DFT results

* bare (111)-oriented aluminum surface, surface Al atom (bonded to 9 Al, and to Mo of the adsorbate; 0.1 Å below the adsorbate-free surface's top heavy atom; one of 3 alike) beside the adsorbed product of the step MoO2Cl2 → MoOCl2* + O*, coverage 0.91 per nm²: r2SCAN+rVV10 (remark: the product may have lower forms) shortest Al–Al bond length 2.76 Å, maximum Al–Al bond length 2.95 Å, Al–Mo bond length to the adsorbate 2.63 Å